Calculated properties

At the ωB97X-D3(BJ) level, the protolytic ligand exchange Al(CH3CH(CH3)O)(CH3)2 + CH3SH → Al(CH3CH(CH3)O)(CH3S)(CH3) + CH4 in the gas phase shows a Al-S distance (new bond in the first product) of 2.18 Å, a Al-S Mayer bond order (new bond in the first product) of 1.18, a Hirshfeld charge on the Al in the first product of 0.55 e, a H-C distance (new bond in the second product) of 1.10 Å and a H-C Mayer bond order (new bond in the second product) of 1.00. According to r2SCAN+rVV10, mixed Br/F-terminated Si(100)-(2×1), made from the one-Br-per-dimer-atom surface by replacing 5.1 Br per nm² with F (1.18 nm² cell) has a number of broken back bonds in the cell of 0. According to r²SCAN, Mn at the Σ13 (510)[001] symmetric tilt grain boundary in bcc Mo (most stable site, one solute atom per 0.76 nm²) has a shortest Mn-Mo distance from the solute of 2.50 Å, a Bader charge of the Mn solute of 0.05 e, a Hirshfeld magnetic moment of the Mn solute of 2.88 μB and a Voronoi volume of the Mn solute of 15.4 Å³. According to DD-RSH-CAM, an arsenic-for-fluorine substitution in rhombohedral yttrium oxyfluoride (remark: a further charge may be stable) has a highest stable charge of 6 e. At the r²SCAN level, a boron-for-beryllium substitution in wurtzite beryllium oxide (space group P63mc) (net spin 0 μB at charge +1 and 1 μB at charge 0) (remark: one charge is never the lowest (negative U); from an extrapolated curve; such values missed their lab check) shows a relaxation energy (charge 0, from the geometry of charge +1) of 3.41 eV. At the r²SCAN level, wurtzite ZnO with Li on 8.33% of the cation sites and B on 8.33% of the cation sites (stress-free, one quasi-random Zn40Li4B4O48 cell, uniform polarization reversal through the layered hexagonal structure) (remark: not checked against measurements) shows a switching barrier of 157.5 meV per formula unit, an energy of the reversed state relative to the start, with the dopants left in place of -1.9 meV per formula unit and a spontaneous polarization (half the charge switched along c) of 88.6 μC/cm². According to HSE06 on r2SCAN geometries, an In atom (neighbours O at 2.09, 2.15, 2.16 and 2.25 Å; H at 1.83 Å; nearest metal Ga at 3.21 Å; 1.83 Å from the defect) at interstitial H (charge -1; as H on metal; nearest metals In at 1.8 Å, In at 3.0 Å, Ga at 3.1 Å, Ga at 3.2 Å and Ga at 3.2 Å) in amorphous In-Ga-Zn oxide (In:Ga:Zn = 1:4:1) (remark: such values missed their lab check, which had only other elements; a learned potential made the glass; usually not the lowest form at this charge; includes a lasting rearrangement of the glass) has a quadrupole coupling C_Q of ¹¹⁵In of 147 MHz and a field-gradient asymmetry η of 0.62. According to r2SCAN on HSE06 geometries, the complex formed by a magnesium-for-boron substitution and a nitrogen-site vacancy in hexagonal boron nitride (at the measured lattice, charge +1, spin 1/2, about Cs symmetry, nucleus: N with 3 B at 1.46 to 1.49 Å, 2.5 Å from the atom with the most spin, mean of 2 alike) (remark: in a test radical the isotropic part was over 25% off the all-electron value) has an isotropic ¹⁴N hyperfine coupling a of 2.24 MHz and an axial ¹⁴N hyperfine coupling b (A∥ = a + 2b) of 0.53 MHz.